Simulation summary

## Cs4TiVF10 [C2/m]
PBEsol results
mean distance from the Cs site to its 6 nearest neighbours: 2.912 Å

## monoclinic Cs6H4ClF [C2/m]
HSE06 results
mean distance from the Cs site to its 6 nearest neighbours: 3.239 Å